V_Ga close to the coherent Al₀.₅Ga₀.₅N/GaN(0001) heterointerface, Al₀.₅Ga₀.₅N strained to GaN, GaN side of interface 2, the N-face (0001̄) of GaN facing Al₀.₅Ga₀.₅N, 4.2 Å in, 4 N neighbours by r²SCAN (remark: one site in one model; the same calculation in HSE06 missed its lab check) => defect effective U parameter centered on charge state -1 0.41 eV, defect effective U parameter centered on charge state -2 0.42 eV
interstitial H near the Ge(001)/SiO₂ interface, d = 1.0 Å from interface 2 into a-SiO₂, bonding: 1 O (q = +1), 1 Ge (q = -1) by r²SCAN (remark: one site in one model; its rebonding leaves an atom further out short of a bond; the H stays a proton, with its electrons on the stack's own atoms; its depth differs with its charge; the same calculation in HSE06 missed its lab check) => defect effective U parameter centered on charge state 0 -0.48 eV